DFT results

a-Si0.7Al0.3O1.85
functional: r2SCAN+rVV10
remark: a learned potential made the glass
harmonic lattice specific heat C_V at 500 K: 0.982 J/g·K
harmonic lattice specific heat C_V at 600 K: 1.04 J/g·K

amorphous Sn37Ga35In28 oxide
functional: r2SCAN+rVV10
remark: a learned potential made the glass
harmonic lattice specific heat C_V at 100 K: 0.170 J/g·K
harmonic lattice specific heat C_V at 150 K: 0.252 J/g·K
harmonic lattice specific heat C_V at 200 K: 0.316 J/g·K
harmonic lattice specific heat C_V at 250 K: 0.364 J/g·K
harmonic lattice specific heat C_V at 300 K: 0.399 J/g·K
harmonic lattice specific heat C_V at 400 K: 0.444 J/g·K